H atom elimination from P2H4 upon gas-phase electron capture to leave the PH2PH⁻ anion, parent molecule: diphosphane
functional: r2SCAN-D4//ωB97X-D3(BJ)
remark: not checked against measurements
0 K thermochemical threshold energy: 1.71 eV

gas-phase dissociative electron attachment e⁻ + Ni(EtCp) → Ni + EtCp⁻
functional: CCSD(T)//ωB97X-D3(BJ)
remark: not checked against measurements
0 K thermochemical threshold energy: 1.48 eV

gas-phase dissociative ionization e⁻ + W(NtBu)(NMe2)2 → W(NtBu)(NMe2)⁺ + NMe2 + 2 e⁻
functional: PBE0-D3(BJ)//ωB97X-D3(BJ)
remark: not checked against measurements; a ground state's spin is unsure
0 K thermochemical threshold energy: 10.02 eV

gas-phase dissociative electron attachment e⁻ + SiCl2(NCMe) → SiCl(NCMe)⁻ + Cl, NCMe: acetonitrile
functional: CCSD(T)//ωB97X-D3(BJ)
remark: not checked against measurements
0 K thermochemical threshold energy: 2.55 eV

gas-phase electron-impact dissociative ionization NH2I + e⁻ → I⁺ + NH2 + 2e⁻
functional: CCSD(T)//ωB97X-D3(BJ)
remark: not checked against measurements
0 K thermochemical threshold energy: 12.05 eV

La(OH)2⁻ formation through loss of neutral OH in DEA to gaseous La(OH)3
functional: ωB97M-V//ωB97X-D3(BJ)
remark: not checked against measurements
0 K thermochemical threshold energy: 4.69 eV

gas-phase dissociative ionization e⁻ + RhMe3 → RhMe2⁺ + CH3 + 2 e⁻
functional: ωB97M-V//ωB97X-D3(BJ)
remark: not checked against measurements; a ground state's spin is unsure
0 K thermochemical threshold energy: 10.40 eV

gas-phase electron-impact dissociative ionization CF3OCHF2 + e⁻ → F⁺ + CHF2OCF2 + 2e⁻, parent molecule: difluoromethyl trifluoromethyl ether
functional: PBE0-D3(BJ)//ωB97X-D3(BJ)
0 K thermochemical threshold energy: 22.70 eV